Computed values

transition-state theory on r2SCAN+rVV10 predicts that the reaction [C6H7N]* + MoO2Cl2 → [C6H7N]·MoO2Cl2 at a full inhibitor layer of aniline (bound by aniline → aniline*; 0.9 per nm²) on amorphous Al2O3 with a surface F density of 7.2 nm⁻² (1.11 nm² supercell, gas pressure 10 Pa) (remark: not checked against measurements; one patch of a glass that a learned potential made; the slab has a lower form; with estimated vibrations) has a log10 of the rate coefficient for desorption of the gaseous product in s⁻¹ at 400 °C of 11.4 and a log10 γ (γ = reaction probability per collision) at 400 °C of -9.5.
transition-state theory on r2SCAN+rVV10 gives the reaction [C4H10O2Si]H* + Ru(EtCp)2 → [C4H10O2Si]Ru(EtCp)* + EtCpH (Ru(EtCp)2 = bis(ethylcyclopentadienyl)ruthenium) at a full inhibitor layer of butyltrihydroxysilane (bound by Si(nBu)(OH)3 + H* → SiC4H11O2* + H2O; 2.8 per nm²) on amorphous SiO2 with 4.1×10¹⁴ OH/cm² (1.45 nm² supercell, gas pressure 10 Pa) (remark: not checked against measurements; one patch of a glass that a learned potential made; the slab has a lower form; with estimated vibrations) a log10 of the rate coefficient for desorption of the gaseous product in s⁻¹ at 250 °C of 3.5 and a log10 γ (γ = reaction probability per collision) at 250 °C of -20.1.
transition-state theory on optB88-vdW//r2SCAN+rVV10 predicts that the reaction Si-H* + SiMe3(NMe2) → Si-SiMe3* + HNMe2 (SiMe3(NMe2) = (dimethylamino)trimethylsilane) on Si(110), with one H on each top Si atom (1.25 nm² cell, gas at 10 Pa) (remark: not checked against measurements) has a log10 of the rate coefficient for desorption of the gaseous product in s⁻¹ at 250 °C of 12.2.
transition-state theory on ωB97M-V//r2SCAN+rVV10 gives the reaction Si-H* + BuSH → Si-SBu* + H2 (BuSH = butanethiol) on 4H-SiC(0001), with one H on each top Si atom (0.98 nm² cell, gas at 10 Pa) (remark: not checked against measurements; on the hexagonally stacked one of this polytype's two terraces) a log10 of the rate coefficient for desorption of the gaseous product in s⁻¹ at 250 °C of 11.7.
transition-state theory on r2SCAN+rVV10 gives the reaction C5H13O3Si* + H2O → C5H14O3Si + OH* at a full inhibitor layer of trimethoxy(propyl)silane (bound by Si(nPr)(OMe)3 + H* → SiC5H13O2* + CH4O; 1.6 per nm²) on amorphous Ta2O5 with 4.7×10¹⁴ OH/cm² (1.27 nm² supercell, gas pressure 10 Pa) (remark: this method missed its lab check on layers' densities and losses; one patch of a glass that a learned potential made; the slab has a lower form) a log10 of the rate coefficient for desorption of the gaseous product in s⁻¹ at 250 °C of 6.5 and a log10 γ (γ = reaction probability per collision) at 250 °C of -9.4.
transition-state theory on HSE06-D3(BJ)//r2SCAN+rVV10 predicts that the reaction Ru(tmm)(CO)3 → Ru(tmm)(CO)2* + CO (Ru(tmm)(CO)3 = tricarbonyl(trimethylenemethane)ruthenium) at a full inhibitor layer of acetic acid (bound by AcOH + OH* → C2H3O2* + H2O; 4.1 per nm²) on amorphous TiO2 with 4.1×10¹⁴ OH/cm² (1.46 nm² supercell, gas pressure 10 Pa) (remark: not checked against measurements; one patch of a glass that a learned potential made; with estimated vibrations) has a log10 of the rate coefficient for desorption of the gaseous product in s⁻¹ at 250 °C of 12.9.
transition-state theory on rev-vdW-DF2//r2SCAN+rVV10 gives the reaction Ge-H* + BuSH → Ge-SBu* + H2 (BuSH = butanethiol) on Ge(100) (2×1) reconstructed surface with every dimer atom capped by one H (1.28 nm² supercell, gas pressure 10 Pa) (remark: not checked against measurements) a log10 of the rate coefficient for desorption of the gaseous product in s⁻¹ at 250 °C of 12.8.
transition-state theory on r2SCAN+rVV10 predicts that the reaction C5H14NSi* + H2O → SiMe3(NMe2) + OH* at a full inhibitor layer of (dimethylamino)trimethylsilane (bound by SiMe3(NMe2) → SiC5H14N* + ½ H2; 2.0 per nm²) on bare tungsten(110) (1.48 nm² supercell, gas pressure 10 Pa) (remark: this method missed its lab check on layers' densities and losses) has a log10 of the rate coefficient for desorption of the gaseous product in s⁻¹ at 250 °C of 9.5 and a log10 γ (γ = reaction probability per collision) at 250 °C of -6.5.
transition-state theory on optB88-vdW//r2SCAN+rVV10 gives the reaction C6H13S* + H2O → HexSH + OH* at a full inhibitor layer of hexanethiol (bound by HexSH → C6H13S* + ½ H2; 6.1 per nm²) on bare Cu(111) (1.48 nm² cell, gas at 10 Pa) (remark: r2SCAN+rVV10 missed its lab check on layers' densities and losses) a log10 of the rate coefficient for desorption of the gaseous product in s⁻¹ at 250 °C of 12.6.
transition-state theory on r2SCAN+rVV10 gives the reaction C2H5O* + H2O → EtOH + OH* at a full inhibitor layer of ethanol (bound by EtOH + OH* → C2H5O* + H2O; 5.9 per nm²) on amorphous HfO2 with 6.7×10¹⁴ OH/cm² (1.19 nm² supercell, gas pressure 10 Pa) (remark: this method missed its lab check on layers' densities and losses; one patch of a glass that a learned potential made; the reference surface relaxed to a lower form) a log10 of the rate coefficient for desorption of the gaseous product in s⁻¹ at 250 °C of 11.9 and a log10 γ (γ = reaction probability per collision) at 250 °C of -0.5.
transition-state theory on r2SCAN+rVV10 predicts that the reaction [C6H6N]H* + Hf(NMe2)4 → [C6H6N]Hf(NMe2)3* + HNMe2 (Hf(NMe2)4 = tetrakis(dimethylamido)hafnium) at a full inhibitor layer of aniline (bound by aniline → aniline*; 1.8 per nm²) on bare platinum(111) (1.67 nm² supercell, gas pressure 10 Pa) (remark: not checked against measurements; with estimated vibrations) has a log10 of the rate coefficient for desorption of the gaseous product in s⁻¹ at 250 °C of 7.3 and a log10 γ (γ = reaction probability per collision) at 250 °C of -4.1.
transition-state theory on r2SCAN+rVV10 gives the reaction MoOCl3* + H2 → MoHOCl2* + HCl on AlN(0001) terminated by 75% Al-NH2 and 25% Al-NH3, following the surface step N-H(s) + MoOCl4 → N-MoOCl3(s) + HCl (1.00 nm² supercell, gas pressure 10 Pa) (remark: not checked against measurements; the polar slab has an unscreened field; the precursor's own reaction is doubtful; the reference surface relaxed to a lower form) a log10 of the rate coefficient for desorption of the gaseous product in s⁻¹ at 250 °C of 10.1 and a log10 γ (γ = reaction probability per collision) at 250 °C of -13.0.
transition-state theory on optB88-vdW//r2SCAN+rVV10 gives the reaction N-H* + GeH4 → N-GeH3* + H2 on amorphous Si3N4 with 4.3 NH2 and 4.3 NH per nm² (1.16 nm² cell, gas at 10 Pa) (remark: not checked against measurements; its edge-sharing tetrahedra may be unusually reactive; one patch of a glass that a learned potential made; the slab has a lower form) a log10 of the rate coefficient for desorption of the gaseous product in s⁻¹ at 250 °C of 12.8.
transition-state theory on optB88-vdW//r2SCAN+rVV10 gives the reaction N-H* + Ge2H6 → N-GeH3* + GeH4 on amorphous Si2N2O substrate exposing 1.7 NH2, 3.4 OH and 3.4 NH sites per square nanometer (1.18 nm² supercell, gas pressure 10 Pa) (remark: not checked against measurements; its edge-sharing tetrahedra may be unusually reactive; one patch of a glass that a learned potential made; the slab has a lower form; with estimated vibrations) a log10 of the rate coefficient for desorption of the gaseous product in s⁻¹ at 250 °C of 12.5.
transition-state theory on r2SCAN+rVV10 predicts that the reaction O-H* + Ru(EtCp)2 → O-Ru(EtCp)* + EtCpH (Ru(EtCp)2 = bis(ethylcyclopentadienyl)ruthenium) at a full inhibitor layer of ethanol (bound by EtOH + OH* → C2H5O* + H2O; 4.5 per nm²), less one molecule per cell, on hydroxylated monoclinic ZrO2(-111), with 4.5 bridging OH per nm² (1.33 nm² cell, gas at 10 Pa) (remark: not checked against measurements; with estimated vibrations) has a log10 of the rate coefficient for desorption of the gaseous product in s⁻¹ at 250 °C of 10.7 and a log10 γ (γ = reaction probability per collision) at 250 °C of -20.3.
transition-state theory on HSE06-D3(BJ)//r2SCAN+rVV10 predicts that the reaction Ge-H* + SiH4 → Ge-SiH3* + H2 on Si0.5Ge0.5(100)-(2×1) with the dangling bond of each dimer atom saturated by one H (1.22 nm² supercell, gas pressure 10 Pa) (remark: not checked against measurements; one random arrangement of the alloy) has a log10 of the rate coefficient for desorption of the gaseous product in s⁻¹ at 250 °C of 12.4.
transition-state theory on optB88-vdW//r2SCAN+rVV10 gives the reaction O-H* + MoO2Cl2 → O-MoO2Cl* + HCl at a full inhibitor layer of ethanol (bound by EtOH + OH* → C2H5O* + H2O; 3.4 per nm²), less one molecule per cell, on model native oxide of W: a-WO3, 4.1 OH nm⁻² (1.46 nm² supercell, gas pressure 10 Pa) (remark: not checked against measurements; one patch of a glass that a learned potential made; with estimated vibrations) a log10 of the rate coefficient for desorption of the gaseous product in s⁻¹ at 400 °C of 12.7.